Calculated properties

With a mean-field microkinetic model on r2SCAN+rVV10//rev-vdW-DF2 (worse than guessing on published processes), we obtain for W thermal ALD process W(CO)6/1,3-cyclohexadiene on W(110) (doses: 10 Pa for 2 s then 100 Pa for 10 s, with 5 s purges, chd: 1,3-cyclohexadiene) (remark: this model missed its lab check; the model has no sink for the precursor's carbon, so any that stays limits growth; no growth of W, with solid WC favoured; that may be false, as this functional puts deposition too far uphill) a net W growth per cycle (100 °C) of 0.00 atoms/nm² and a net W growth per cycle (200 °C) of 0.00 atoms/nm².